Computed values

monticellite (CaMgSiO4) [Pnma] by r²SCAN with the gap of HSE06, with independent particles → optical constant k of the film at 193 nm 0.00, refractive index n of the film at 193 nm 1.83
orthorhombic GdMnO3 by r²SCAN with the gap of HSE06, with independent particles → optical constant k of the film at 193 nm 0.95, refractive index n of the film at 193 nm 2.47
K2Bi8Se13 [C2/m] by r²SCAN+rVV10 with the gap of HSE06, with independent particles → optical constant k of the film at 193 nm 1.42, refractive index n of the film at 193 nm 0.77
magnesium palladium arsenide MgPd3As [Pnma, No. 62] by r²SCAN+rVV10, with independent particles → optical constant k of the film at 193 nm 1.53, refractive index n of the film at 193 nm 1.34, thickness for OD 3 at 193 nm 72 nm
bismuth tin telluride Bi4SnTe7 [P-3m1, No. 164] by r²SCAN+rVV10 with the gap of HSE06, with independent particles → optical constant k of the film at 193 nm 1.08, refractive index n of the film at 193 nm 1.22
InTe [Pm-3m] by r²SCAN, with independent particles → optical constant k of the film at 193 nm 2.11, refractive index n of the film at 193 nm 0.98
chalcopyrite AgGaSe2 by r²SCAN+rVV10 with the gap of HSE06, with independent particles → optical constant k of the film at 193 nm 1.62, refractive index n of the film at 193 nm 2.42
lanthanum iron silicide LaFeSi [P4/nmm, No. 129] by r²SCAN+rVV10, with independent particles → optical constant k of the film at 193 nm 1.89, refractive index n of the film at 193 nm 1.47, thickness for OD 3 at 193 nm 58 nm
intermetallic HfNb5 [Cmmm, No. 65] by r²SCAN, with independent particles → optical constant k of the film at 193 nm 2.73, refractive index n of the film at 193 nm 0.94
Sc4V2O9 [P-3c1] by r²SCAN+U with the gap of HSE06, with independent particles → optical constant k of the film at 193 nm 0.25, refractive index n of the film at 193 nm 2.62
manganese rhodium germanide MnRhGe4 [I4/mcm, No. 140] by r²SCAN, with independent particles → optical constant k of the film at 193 nm 2.67, refractive index n of the film at 193 nm 1.30, thickness for OD 3 at 193 nm 41 nm
lanthanum indium niobium oxide La6In11NbO28 [C2, No. 5] by r²SCAN with the gap of HSE06, with independent particles → optical constant k of the film at 193 nm 0.62, refractive index n of the film at 193 nm 2.28